DFT results

Cadmium substituting for cobalt (Cd<sub>Co</sub>) in GaCo<sub>2</sub>Fe [Fm-3m, no. 225] (1 out of 16) was studied in PBEsol+DMFT, where its largest screened d-shell local moment in the paramagnetic phase equals 2.582 μ_B and its highest instantaneous on-site magnetic moment of the d electrons equals 2.784 μ_B.
Within PBEsol, germanium substituting for carbon (Ge<sub>C</sub>) in Al<sub>2</sub>CS [P-4m2, no. 115] (1 out of 8) (remark: doubtful) is found to have a ΔE<sub>sub</sub> of 1.06 eV.